Calculated properties

formula; symmetry; case; theory; remark; result
corundum-type gallium(III) oxide; -; Cu at an interstitial site (Cuᵢ), defect charge of +1; HSE06; -; "distance from Cu to O (the 6 nearest O) 2.12 Å; distance from Cu to Ga (the 2 nearest Ga) 2.25 Å"
amorphous indium-gallium oxide (1:5 In:Ga); -; "O atom (of a hydroxyl; neighbours Ga at 1.96 Å (which has 5 O), In at 2.13 Å (6 O); H at 0.989 Å; 0.99 Å from the defect) at interstitial H (charge +1; as a hydroxyl; nearest metals Ga at 2.5 Å, Ga at 2.6 Å, In at 2.7 Å, Ga at 3.2 Å and Ga at 3.4 Å)"; HSE06 ΔSCF on r2SCAN geometries; "a learned potential made the glass; includes a lasting rearrangement of the glass; without the cell's charged background, about 0.2 eV higher per unit of positive charge"; core-level O 1s binding-energy shift (relative to its element's mean in the defect-free film) 0.50 eV
CH₂CCHCCH₂ adsorbate on Al/Cu-terminated η2-CuAl(001) slab (axes b < c < a); -; -; rev-vdW-DF2; -; "shortest bond from adsorbate C to surface Al 2.00 Å; longest C-C bond length within the adsorbate 1.44 Å"
zinc-blende GaAs; F-43m; N on As's site next to O on As's site, charge 0, spin 1/2, about Cs symmetry, nucleus: Ga with 4 As at 2.45 to 2.46 Å, 4.06 Å from the atom with the most spin, mean of 2 alike; HSE06; this charge is never the stable one; "net spin on the atom (in its Voronoi cell) 0.022 electrons; net s spin on the atom (in its PAW sphere) 0.005 electrons; net p spin on the atom (in its PAW sphere) 0.010 electrons; net d spin on the atom (in its PAW sphere) 0.003 electrons"
bare (0001) face of beta-Si₃N₄; -; "C atom (in CHF; bonded to H and F, and to N of the surface) of reacted CHF3 (split into CHF (on N) and 2 × F (on Si)), at a coverage of 0.67/nm²"; r2SCAN ΔSCF on r2SCAN+rVV10 geometries; "its lab check passed, but had no case like this; the surface is metastable, as it has a lower form; other products may be lower; less sure, as electrons probably drifted into a level that the hole pulls down"; core-level C 1s binding energy (from the vacuum level of the adsorbate-free surface, calibrated to one measured line) 294.05 eV
F on N's site with added H near the interface of Si3N4 on the polar faces of GaN; -; 3.2 Å from the Si₃N₄/Ga-face GaN(0001) interface (interface 1), on the GaN side; HSE06; "one site in one model; its depth differs with its charge; this method missed its lab check"; isotropic Ga-69 hyperfine coupling of the atom with the most spin (charge state +2) 2140.3 MHz
gaseous VEt3(OH); -; name: triethyl(hydroxo)vanadium; binary-encounter-Bethe (BEB) theory on G0W0 levels//ωB97X-D3(BJ); not checked against measurements; "total electron-impact ionization cross section at 8 eV 0.0128 Å²; total electron-impact ionization cross section at 10 eV 0.357 Å²; total electron-impact ionization cross section at 12 eV 1.20 Å²; total electron-impact ionization cross section at 15 eV 3.87 Å²; total electron-impact ionization cross section at 20 eV 9.56 Å²; total electron-impact ionization cross section at 30 eV 17.7 Å²"
HfZrO4; Pc; Al on Hf's site next to C on O's site, polar orthorhombic phase, Hf and Zr in alternate (001) planes, charge 0, spin 1/2, on the O site with 2 Hf and 1 Zr at a mean 2.11 Å, about C1 symmetry, nucleus: O with 1 C at 1.47 Å, 1 Hf at 2.11 Å and 2 Zr at 2.25 to 2.78 Å, 1.47 Å from the atom with the most spin; HSE06; -; "principal ¹⁷O hyperfine value (smallest in size) 4.10 MHz; principal ¹⁷O hyperfine value (middle in size) 6.25 MHz; principal ¹⁷O hyperfine value (largest in size) -27.3 MHz; core-polarization part of the isotropic ¹⁷O hyperfine coupling 7.59 MHz"
titanium silicocarbide; P6₃/mmc, #194; Ca diffusing by the vacancy mechanism, Si-site substitutional–vacancy pair, vacancy also on the Si site; RPBE on r2SCAN geometries; the same calculation in r2SCAN missed its lab check; activation energy of diffusion at a fixed vacancy concentration 0.94 eV
monoclinic zirconium dioxide; P2₁/c, #14; Al-F pair (Al_Zr–F_O), charge +1, spin 1/2, on the O site with 3 Zr at a mean 2.09 Å, about C1 symmetry, nucleus: F with 2 Zr at 2.22 to 2.23 Å and 1 Al at 2.38 Å, part of the defect, 2.64 Å from the atom with the most spin; HSE06; "a lower, rearranged state exists; in a test radical the isotropic part was over 25% off the all-electron value"; "isotropic ¹⁹F hyperfine coupling a -2.55 MHz; axial ¹⁹F hyperfine coupling b (A∥ = a + 2b) 9.52 MHz"
GaP (F-43m) at 6.25% Cd occupancy of the Ga site (1.5×10²¹ Cd atoms per cm³); -; periodic dopants in charge state q = 0, undoped lattice parameters from r2SCAN, w/o SOC; TASK on r2SCAN geometries; not checked against measurements; "shift of the valence band edge on doping (aligned at the host's cores) 0.204 eV; spectral weight kept by the valence band edge 90 %; share of the valence band edge on Cd 4.9 %; shift of the conduction band edge on doping (aligned at the host's cores) 0.129 eV; spectral weight kept by the conduction band edge 97 %; share of the conduction band edge on Cd 2.3 %"
dissociation of surface-bound SiH₂N(C(CH₃)(NCH₃))(CH₃) into surface-bound SiHN(C(CH₃)(NCH₃))(CH₃) and H on Ni/Si-terminated NiSi(010) (axes b < a < c); -; -; rev-vdW-DF2; "the surface itself rearranges; the saddle is mainly another motion than the bond's breaking"; "Si-H distance in the transition state (breaking bond) 1.77 Å; magnitude of the transition state's imaginary frequency (rigid slab) 357 cm-1; net Bader charge on the adsorbate in the transition state -1.24 e; zero-point correction to the forward barrier -0.04 eV"
tungsten disilicide; I4/mmm, #139; diffusion of interstitial F, highest-D direction, (001) in-plane; RPBE + harmonic transition-state theory on rescaled r2SCAN geometries and vibrations; "not checked against measurements; most of the impurity would be trapped at vacancies, so a measured diffusivity would be lower"; "log10 of the diffusivity in m²/s (100 °C) -10.1; log10 of the diffusivity in m²/s (400 °C) -8.7; log10 of the diffusivity in m²/s (800 °C) -8.0; activation energy of diffusion (Arrhenius slope at 400 °C) 0.23 eV; log10 of the diffusion prefactor D0 in m²/s (400 °C) -6.9"
Ru(0001), with a quarter layer of O in hcp hollows (2×2); -; "band of the C-H stretch of CH3 bonded to N (the lower in wavenumber of 2 such; one mode per cell) at the reacting site after the step SiMe3(NMe2) → SiMe3* + NMe2*, 1.0 nm² cell"; rev-vdW-DF2; "such values missed their lab check in r2SCAN+rVV10; the product may have lower forms"; harmonic wavenumber 2574 cm-1
rutile TiO₂, clean (110) surface; -; ordered monolayer of the carboxylic acid C12H25NO2 (R-COOH → RCOO* + H*, R = 11-aminoundecyl, H* on a surface anion); BEEF-vdW on rev-vdW-DF2 geometries; "not checked against measurements; sensitive to the slab's thickness; a small difference, which magnifies errors; at one density or more, not every molecule is bonded to the surface; at one density or more, protons moved, so the layer isn't quite the equation's product"; reaction energy per added molecule (on going from 3.49 to 5.23 per nm², negative if favourable) -1.1 eV
SnS-type Janus monolayer PbSnTe₂ having Sn–Te atoms on the top face and Pb–Te atoms on the bottom face; -; polar input structure, geometry optimized; r2SCAN+rVV10; not checked against measurements; "lattice constant along the armchair axis 4.613 Å; lattice constant along the zigzag axis 4.558 Å; thickness between its outer atomic planes 3.15 Å; polar displacement of the metals along the armchair axis 0.149 Å; in-plane 2D polarization 141 pC/m; electrostatic potential step (vacuum above minus below) -0.344 V"
OH-terminated α-cristobalite SiO₂(101) with 4.9 single Si-OH groups per nm²; -; "band of the Si-O stretch of OH bonded to Si (mixed with the motion of the slab's own bonds; the lower in wavenumber of 2 such; one mode per cell) at the reacting site after the step O-H* + HfCl4 → O-HfCl3* + HCl, 1.6 nm² per periodic cell"; rev-vdW-DF2; "not checked against measurements; the product may have lower forms"; infrared intensity (per cell, field normal to the surface) 41 km/mol
gas-phase dissociation Mg(OH)(acac)⁺ → Mg(acac)⁺ + OH; -; acac: acetylacetonato; ωB97M-V//ωB97X-D3(BJ); not checked against measurements; dissociation energy at 0 K 2.28 eV
bare W(110); -; ordered monolayer of the carboxylic acid C12H25NO2 (R-COOH → RCOO* + ½ H2, R = 11-aminoundecyl), 4.04 molecules per nm², 2 per cell; rev-vdW-DF2; not checked against measurements; work function of the uncoated surface 5.12 eV
NH₃ adsorbed on I-precovered Mo(110) with 6.2 I atoms per nm²; -; slab cell with a surface area of 1.12 nm²; rev-vdW-DF2; this method missed its lab check on clean surfaces; "adsorption energy (negative if bound) -0.88 eV; change in adsorption energy from the clean surface (positive if weaker) 0.23 eV"
InAlP2 (P-4m2) with Cd on 6.25% of the Al sites (6.8×10²⁰ cm⁻³); -; ordered alloy, periodic array of neutral dopants, at the undoped r2SCAN lattice; r²SCAN; the same calculation in HSE06 missed its lab check; change from spin-orbit coupling in the optical effective mass (undoped host with as many holes in rigid bands) 3 %
wurtzite gallium(III) nitride; P6₃mc, #186; Au at an interstitial site (Auᵢ), charge 0, spin 1/2, about C1 symmetry, nucleus: Ga with 4 N at 1.93 to 1.96 Å, 3.46 Å from the atom with the most spin; DD-PBE0 on HSE06 geometries; the isotropic part lacks core polarization; "isotropic ⁶⁹Ga hyperfine coupling a 97.4 MHz; axial ⁶⁹Ga hyperfine coupling b (A∥ = a + 2b) 4.41 MHz"
wurtzite-phase ZnO(10-10) carrying 3.0 terminal OH/nm², 3.0 bridging OH/nm² and 3.0 H₂O/nm²; -; reaction O-H* + Hf(NMe2)4 → O-Hf(NMe2)3* + HNMe2 (first ligand exchange), in-plane supercell area 1.34 nm²; r2SCAN+rVV10; -; "zero-point correction to the activation barrier (from the adsorbed state) -0.04 eV; zero-point correction to the transition-state energy (relative to the separated reactants) -0.05 eV; zero-point correction to the adsorption energy before reaction 0.00 eV; zero-point correction to the reaction energy (from the separated reactants to the separated products) 0.01 eV"
4H-silicon carbide; -; Fe atom occupying a Si lattice site (Fe_Si), Si_h site, net magnetic moment 4 μB when the charge is 0 and 5 μB when it is -1; r²SCAN; -; "mass-weighted displacement ΔQ between the charge states (0/-1) 0.70 amu^½ Å; largest displacement of an atom between the charge states (0/-1) 0.06 Å"
atomic chlorine (one atom) on freestanding 1L 1H-MoS₂ with one vacancy in the top S sublayer; -; -; r2SCAN+rVV10; "r2SCAN+rVV10 missed the one such barrier measured; bonds of the sheet break open; new bonds form within the sheet; the guest pulls one of the sheet's atoms from its place; the atom probably desorbs more easily than it passes"; "barrier to pass through the sheet from where it lands (from above) 6.65 eV; barrier to pass through the sheet from where it lands (from below) 4.42 eV"
near-interface C interstitial in the nitrided SiO₂/4H-SiC(11-20) stack; -; 5.3 Å into the amorphous SiO2 from interface 2, bonded to 1 O + 1 Si at charge +2, bonded to 1 O + 2 Si at charge -1, Fermi level at the VBM of 4H-SiC, against graphite; HISS; "one site in one model; includes a wider rearrangement of the stack; not checked against measurements"; "formation energy (charge +2) 3.72 eV; formation energy (charge +1) 4.45 eV; formation energy (charge 0) 4.53 eV; formation energy (charge -1) 8.27 eV"
BN; F-43m; interstitial N, net spin 1 μB at charge 0 and 0 μB at charge -1; HISS; this method missed its lab check; "transition level above valence band (0/-1) 3.71 eV; transition level below conduction band (0/-1) 2.94 eV"
amorphous In-Ga-Zn-O (In:Ga:Zn = 4:1:1); -; "O atom (bonded to 4 In; 3.79 Å from the defect) at interstitial H (charge -1; as a hydroxyl; nearest metals In at 2.6 Å, In at 2.6 Å, In at 2.7 Å, Ga at 3.1 Å and In at 3.1 Å)"; r²SCAN; "not checked against measurements; a learned potential made the glass; metals trap two of the electrons, and in HSE06 such forms are almost never as stable as charge +1; includes a lasting rearrangement of the glass; without the cell's charged background, about 0.2 eV higher per unit of positive charge; with the core hole its sign may differ"; "initial-state O 1s binding-energy shift (relative to its element's mean in the defect-free film) 0.32 eV; initial-state O 1s binding-energy shift (relative to the same atom without the defect) -0.14 eV"
arsenic selenide; C2/m, #12; Co at an interstitial site (Coᵢ); r2SCAN+rVV10; a lower state may be missing; "unpaired electrons (charge +3) 0.0; unpaired electrons (charge +1) 2; unpaired electrons (charge 0) 1; local moment on the Co atom (charge +1, in its PAW sphere) 1.74 μB; local moment on the Co atom (charge 0, in its PAW sphere) 1.20 μB"
Ti(N(CH3)2)2Cl2 adsorbed on Si-terminated C54-TiSi2(111) precovered with 5.1 I per nm²; -; 1.36 nm² cell; RPBE//rev-vdW-DF2; the same calculation in rev-vdW-DF2 missed its lab check on clean surfaces; adsorption energy (negative if bound) 0.78 eV
the gas-phase ligand exchange Al(C2H5)F2 + Zn(C2H5)2 → Al(C2H5)2F + Zn(C2H5)F; -; -; ωB97X-D3(BJ); -; "Al-C distance (new bond in the first product) 1.95 Å; Al-C Mayer bond order (new bond in the first product) 1.05; Hirshfeld charge on the Al in the first product 0.63 e; Zn-F distance (new bond in the second product) 1.76 Å; Zn-F Mayer bond order (new bond in the second product) 0.79; Hirshfeld charge on the Zn in the second product 0.56 e"
titanium aluminide; P4/mmm, #123; L1₀ structure, [110] tensile loading, all other stress components relaxed; r²SCAN; past the first instability in r2SCAN; "distance between the Ti-Ti neighbours that the load stretches most (at 7.5% tensile strain) 3.022 Å; distance between the Ti-Ti neighbours that the load stretches most (at 10% tensile strain) 3.092 Å; distance between the Ti-Ti neighbours that the load stretches most (at 12.5% tensile strain) 3.162 Å; distance between the Ti-Ti neighbours that the load stretches most (at 13.9% tensile strain) 3.203 Å; distance between the Ti-Ti neighbours that the load stretches most (at 15% tensile strain) 3.233 Å; distance between the Ti-Ti neighbours that the load stretches most (at 15.6% tensile strain) 3.250 Å"